DFT results

At the RPBE level, the (210) facet of calcium copper silicide CaCu9Si2 [I4_1/amd] shows an adsorption energy of H by RPBE of -0.44 eV.